Calculated properties

When interstitial nitrogen just below the rhodium (100) surface (the most weakly bound atom of an adsorbed layer of 5.2 N atoms/nm² (3 per cell), with the others left on the surface, most stable site up to 2.15 Å deep) is calculated with rev-vdW-DF2, the vibrational wavenumber of N in the frozen host (lowest of its three modes) is 500 1/cm, the middle of the three vibrational frequencies of N (host atoms fixed) is 591 1/cm and the largest of the three nitrogen vibration frequencies in the rigid-lattice approximation is 685 1/cm.
We ran DFT-HSE06 on the $\mathrm{Ag_{Si}}$ defect in zinc-blende CSi (3C polytype, charge 0, spin 3/2, about Td symmetry, nucleus: Si with 4 C at 1.88 to 1.89 Å, 6.18 Å from the atom with the most spin, mean of 12 alike) and found that its spin density integrated over the atom's Voronoi cell is 0.004 electrons, its net p-electron spin within the atom's projector augmented-wave sphere is 0.002 electrons and its d-orbital spin population in the atom's PAW sphere is 0.001 electrons.
We ran DFT-r2SCAN on the $\mathrm{Ge_{Al}}$-$\mathrm{Ti_{Al}}$ associate in wurtzite AlN (in its lowest form at each charge) (remark: the pair may not be bound; not checked against measurements) and found that its lowest diagonal component of the elastic dipole tensor in its principal axes, for charge state +2 and a Fermi level at the valence band edge (positive if it swells the crystal) is -0.7 eV, its second-largest principal value of the elastic dipole tensor P$_{ij}$ at q = +2 with the Fermi level at the valence band edge (positive sign for expansion) is 0.3 eV and its largest principal value of the elastic dipole tensor in charge state +2 with the Fermi level at the VBM (positive for lattice expansion) is 15.3 eV.
When a rearranged form of bare C54-TiSi$_2$(001), after adsorbing 7.7 S per nm² (1.57 nm² cell) is calculated with rev-vdW-DF2//r2SCAN+rVV10 (remark: a rebuilt layer, which a real surface needn't reach), the electronic work function is 4.76 eV and the work-function difference, modified minus unmodified surface is 0.18 eV.
When the $\mathrm{N_{Ge}}$-$\mathrm{Si_{Ge}}$ associate in diamond-cubic Ge (at the measured lattice, charge -1, Cs symmetry, atom: the defect's N, with 1 Si and 2 Ge as neighbours) is calculated with DFT-r2SCAN, the on-site force constant along the stiffest axis (all other atoms fixed) is 20.1 eV/Å², the intermediate principal value of the onsite force-constant tensor Φ$_{ii}$ (all other atoms clamped) is 11.8 eV/Å² and the smallest eigenvalue of the on-site force-constant matrix with all other atoms held fixed is 2.75 eV/Å².
When the band of the bend of OH bonded to two Hf (the 2nd highest in wavenumber of 3 such; one mode per cell) at the reacting site before the step O-H* + O-HfCl3* → (O)2HfCl2* + HCl (earlier: HfCl4 binds at O-H and loses Cl as HCl; one surface proton had also moved) on hydroxylated m-HfO$_2$(001) (7.6 μ-OH per nm²) (1.1 nm² cell) is calculated with r2SCAN+rVV10 (remark: such values missed their lab check in r2SCAN+rVV10), the harmonic wavenumber is 1055 1/cm and the harmonic frequency ω of the deuterated analog (D for H) is 768 1/cm.
When an O atom (bonded to 2 In and 2 Zn at 1.98 to 2.39 Å) in amorphous InZnO_x (In/Zn = 1/1) (defect-free, quenched sample 6) is calculated with DFT-r2SCAN (remark: such values missed their lab check; a learned potential made the glass), the ¹⁷O quadrupolar coupling constant C_Q is -1.91 MHz and the asymmetry η$_Q$ of the quadrupole coupling tensor is 0.08.
We ran DFT-r2SCAN on the $\mathrm{Sn_{In}}$-$\mathrm{Zn_{Ga}}$ associate in indium gallium zinc oxide (InGaZnO$_4$) [No. 10] (with its cations ordered, on the In site with 6 O neighbours at a mean 2.19 Å, net spin 1 μB at charge +1 and 0 μB at charge 0) (remark: one charge would lose its carrier to a band; such energies were too low in their lab check) and found that its E$_{em}$ for electron capture at q = +1 (vertical, if radiative) is 1.47 eV and its vertical absorption energy for exciting a valence band electron to the defect at charge +1 is 0.32 eV.
When Y at the Mo(110)/TiN(001) coincidence interface (one solute atom per 0.84 nm², matched at 12:10 surface cells, rotated by 26.2°, TiN strained by -1.9% and -4.1%) is calculated with RPBE (remark: the same calculation in r2SCAN missed its lab check; an idealized interface, with no sites tried inside the TiN; the fracture surfaces are metastable), the ΔW$_{sep}$ per solute atom (Rice-Wang), solute on the Mo fracture surface, negative for embrittlement is -1.49 eV.
We ran PBE0-D3(BJ)//ωB97X-D3(BJ) on the reactant complex of the gas-phase protolysis MoH2(EtCp)2 + HCl → MoH(EtCp)2Cl + H2 (singlet) (remark: not checked against measurements) and found that its enthalpy at 298 K with respect to the infinitely separated reactants is -40.9 kJ/mol.
When 2H-MoSe2 (P63/mmc) with P on 1% of the Se sites (3.2×10²⁰ cm⁻³) (bulk layered crystal, periodic array of neutral dopants, at the undoped r2SCAN+rVV10 lattice, no spin-orbit coupling) is calculated with LAK on r2SCAN+rVV10 geometries (remark: not checked against measurements), the calculated band gap E$_g$ of the undoped host is 1.063 eV.
We ran DFT-r2SCAN on a Ga atom (bonded to 4 O at 1.85 to 1.88 Å) (the lower in coupling of 2 such) in amorphous InGaO_x (In/Ga = 1/2) (defect-free, quenched sample 3) (remark: such values missed their lab check; a learned potential made the glass) and found that its ⁷¹Ga quadrupole coupling C_Q (eQV_zz/h) is -22.2 MHz and its asymmetry η$_Q$ of the quadrupole coupling tensor is 0.51.